β-O, biaxially strained by +2% in the (0001) plane | SevenNet-0+D3(BJ) (machine-learned potential) (remark: doubtful: it relaxed to a cell whose proportions differ from the given one's by over 8%) | E_strain 1.372 meV per atom | average in-plane normal stress (+ tensile, − compressive) 0.555 GPa
LiHfIrSi [F-43m] | MACE-MPA-0 (machine-learned potential) | lowest q = 0 optical phonon frequency ν_opt (minus sign if imaginary) 144.7 1/cm
rhombohedral HfPbS₃ [R3c, rhombohedral] | GLLB-SC | calculated lowest direct bandgap 2.437 eV
tetragonal LaRuSn [P4/nmm, tetragonal] | optB88-vdW | DOS within ~0.2 eV of EF 0.989 states/eV per atom